compound  symmetry  system  method  remark  result
3R-MoS2  R3m  Rh on Mo's site  HSE06  -  full width at half maximum of the emission band at room temperature for electron capture at charge 0 0.20 eV
Zn4SeS3  P-43m, cubic  Ru atom occupying a Zn lattice site, alloy with ordered site occupancies  HSE06  -  emission FWHM at room temperature for hole capture in charge state -1 0.27 eV
ZnSe  -  Bi atom occupying a Se lattice site  DD-RSH-CAM  this method missed its lab check on levels  emission FWHM at room temperature for hole capture in charge state -1 0.34 eV
MgAl2O4 spinel  Fd-3m  Nb on Mg's site  DD-RSH-CAM  -  emission FWHM at room temperature for hole capture in charge state +1 0.87 eV
zincblende CdS  F-43m, cubic  Pb atom occupying a Cd lattice site  DD-RSH-CAM  -  full width at half maximum of the emission band at room temperature for electron capture at charge +1 0.39 eV
AlGa3P4  P-43m, cubic  K atom occupying an Al lattice site, alloy with ordered site occupancies  DD-RSH-CAM  -  emission FWHM at room temperature for hole capture in charge state -2 0.23 eV
ZrSiO4  I41/amd  Ru on Zr's site  DD-RSH-CAM  -  full width at half maximum of the emission band at room temperature for electron capture at charge 0 0.91 eV